DFT results

compound & system & theory & nearest-neighbour Ni–C distance, charge state -1 [Å] & Ni displacement from the ideal lattice site, charge state -1 [Å] & nearest-neighbour Ni–C distance, charge state -2 [Å] & Ni displacement from the ideal lattice site, charge state -2 [Å] \\
\hline
cubic diamond (C) & Ni_C defect & DD-RSH-CAM & 1.76 & 0.01 & 1.76 & 0.11 \\